Calculated properties

| Formula | Symmetry | Functional | Remark | ΔH_mix relative to ScVO₄ (I41/a) and LuVO₄ (I41/a) [meV per atom] |
|---|---|---|---|---|
| LuScV₂O₈ (lutetium scandium vanadium oxide) | I4̄, #82 | vdW-DF | doubtful: it includes the strain energy of another functional's geometry | 6.809 |